| Formula | Space group | Case | Functional | Remark | Result |
|---|---|---|---|---|---|
| wurtzite AlN | P6_3mc, #186 | Y replacing Al adjacent to an Al-site vacancy, net magnetization 2 μB (q = +1), 3 μB (q = 0), metastable geometry for q = +1 | HISS | the same atoms are lower as another defect; may be a broken-symmetry spin state; the spin is unsure; such values missed their lab check | Franck–Condon energy EFC in final charge state +1, from the ground-state geometry of initial charge state 0 0.99 eV; HR factor, q = +1, starting at the q = 0 geometry 25; 1D effective phonon energy ħΩ, charge +1, +1/0 CCD 34 meV; Franck–Condon energy EFC in final charge state 0, from the ground-state geometry of initial charge state +1 0.71 eV; HR factor, q = 0, starting at the q = +1 geometry 17; 1D effective phonon energy ħΩ, charge 0, +1/0 CCD 34 meV |
| baddeleyite-type HfO2 | - | Y replacing Hf, total magnetization (μB): 2 for q = +1, 1 for q = 0 | HSE06 | the same atoms are lower as another defect; from an extrapolated curve; such values missed their lab check | Franck–Condon energy EFC in final charge state +1, from the ground-state geometry of initial charge state 0 1.04 eV; HR factor, q = +1, starting at the q = 0 geometry 38 |
| 4H-SiC | - | S replacing Si, quasi-cubic Si site, spin moment 1 μB in charge state +1 and 0 μB in charge state 0 | r2SCAN | the same atoms are lower as another defect; such values missed their lab check | Franck–Condon energy EFC in final charge state +1, from the ground-state geometry of initial charge state 0 0.40 eV; HR factor, q = +1, starting at the q = 0 geometry 6.1; 1D effective phonon energy ħΩ, charge +1, +1/0 CCD 58 meV; Franck–Condon energy EFC in final charge state 0, from the ground-state geometry of initial charge state +1 0.37 eV; HR factor, q = 0, starting at the q = +1 geometry 5.6; 1D effective phonon energy ħΩ, charge 0, +1/0 CCD 58 meV |
| beta-Si3N4 | P6_3/m, #176 | B replacing Si adjacent to the H interstitial, net magnetization 0 μB (q = 0), 1 μB (q = -1), metastable geometry for q = 0 | r2SCAN | a lower electronic state was found; one charge is never the lowest (negative U); from an extrapolated curve; such values missed their lab check | Franck–Condon energy EFC in final charge state -1, from the ground-state geometry of initial charge state 0 2.28 eV |
| wurtzite GaN | P6_3mc, #186 | Sn replacing Ga adjacent to a Ga-site vacancy, total magnetization (μB): 3 for q = +1, 2 for q = 0 | r2SCAN | the spin is unsure; such values missed their lab check | Franck–Condon energy EFC in final charge state +1, from the ground-state geometry of initial charge state 0 0.41 eV; HR factor, q = +1, starting at the q = 0 geometry 10; 1D effective phonon energy ħΩ, charge +1, +1/0 CCD 30 meV; Franck–Condon energy EFC in final charge state 0, from the ground-state geometry of initial charge state +1 0.38 eV; HR factor, q = 0, starting at the q = +1 geometry 9.6; 1D effective phonon energy ħΩ, charge 0, +1/0 CCD 30 meV |
| diamond cubic Si | - | Ti interstitial, total magnetization (μB): 3 for q = +1, 2 for q = 0 | DD-r2SCAN | this level is far from its measurements; such values missed their lab check | Franck–Condon energy EFC in final charge state +1, from the ground-state geometry of initial charge state 0 0.05 eV; HR factor, q = +1, starting at the q = 0 geometry 1.5; 1D effective phonon energy ħΩ, charge +1, +1/0 CCD 29 meV; Franck–Condon energy EFC in final charge state 0, from the ground-state geometry of initial charge state +1 0.04 eV; HR factor, q = 0, starting at the q = +1 geometry 1.4; 1D effective phonon energy ħΩ, charge 0, +1/0 CCD 28 meV |
| alpha-quartz SiO2 | P3221 | Pd on Si's site, net spin 2 μB at charge 0 and 1 μB at charge -1, in a metastable form at charge 0 | HSE06 | a lower state was found; such values missed their lab check | Franck–Condon energy EFC in final charge state 0, from the ground-state geometry of initial charge state -1 0.98 eV; HR factor, q = 0, starting at the q = -1 geometry 38; 1D effective phonon energy ħΩ, charge 0, 0/-1 CCD 18 meV; Franck–Condon energy EFC in final charge state -1, from the ground-state geometry of initial charge state 0 1.04 eV; HR factor, q = -1, starting at the q = 0 geometry 36; 1D effective phonon energy ħΩ, charge -1, 0/-1 CCD 21 meV |
| monoclinic InGaZnO4 | P2/m, #10 | N replacing O, cations ordered, O site, first shell of 2 Ga + 2 Zn with mean distance 1.99 Å, m_tot = 2 μB at q = +1 and 1 μB at q = 0, metastable (not lowest-energy) state at q = 0 | HSE06 | one charge is never the lowest (negative U); such values missed their lab check | Franck–Condon energy EFC in final charge state +1, from the ground-state geometry of initial charge state 0 0.73 eV; HR factor, q = +1, starting at the q = 0 geometry 19; 1D effective phonon energy ħΩ, charge +1, +1/0 CCD 30 meV; Franck–Condon energy EFC in final charge state 0, from the ground-state geometry of initial charge state +1 0.86 eV; HR factor, q = 0, starting at the q = +1 geometry 21; 1D effective phonon energy ħΩ, charge 0, +1/0 CCD 34 meV |